Computed values

LAK on r2SCAN geometries run on low-density amorphous InGaZnO4 (5.53 g/cm³), Ga atom (bonded to 4 O; 3.88 Å from the defect) at an O vacancy holding two H (charge +2; as one H on metal and a hydroxyl; the missing O was bonded to 1 In and 2 Ga; nearest metals Ga at 1.7 Å, In at 2.2 Å, Ga at 2.5 Å, Zn at 3.0 Å and Ga at 3.5 Å) (remark: such values missed their lab check; a learned potential made the glass) finished: ⁷¹Ga NMR quadrupolar coupling parameter C_Q = -10.3 MHz